Computed values

Crystal  Symmetry  Case  Functional  Remark  Result
amorphous InGaZnO4 (cooled at 3 K/ps)  -  O atom (neighbours In at 2.08 Å (which has 5 O), In at 2.12 Å (5 O), In at 2.17 Å (6 O); 2.54 Å from the defect) at an O vacancy holding two H (charge 0; as two H on metals; the missing O was bonded to 1 In, 1 Ga and 2 Zn; nearest metals Ga at 1.9 Å, Zn at 2.2 Å, In at 2.4 Å, Zn at 2.5 Å and Ga at 3.5 Å)  HSE06 on r2SCAN geometries  such values missed their lab check; a learned potential made the glass  ¹⁷O NMR quadrupolar coupling parameter C_Q 5.83 MHz; ηQ 0.18
amorphous SiO₂ surface at a coverage of 4.1 OH per nm²  -  C atom (in C4H11OSi; bonded to 3 H and Si; one of 2 alike) of the adsorbed product of the step O-H* + SiMe3(OEt) → O-SiMe2(OEt)* + CH4, adsorbed at a surface density of 0.69 × 10¹⁴ per cm²  r2SCAN ΔSCF on r2SCAN+rVV10 geometries  its lab check passed, but had no case like this; one small patch, and a learned potential made the glass; the surface is metastable, as it has a lower form; the product may have lower forms  C 1s XPS binding energy referred to the vacuum level of the surface before adsorption and calibrated to a single measured peak 289.84 eV
HfO2  Pca21  interstitial Cu  G0W0 from r2SCAN + r2SCAN relaxation energies  a lower state may be missing; less sure for a partly filled d or f shell; the carriers may be the host's own; the host's gap may be too narrow; not converged with the cell's size; not checked against measurements  ε(2+/+) − Ev 2.17 eV; ε(+/−) − Ev 4.92 eV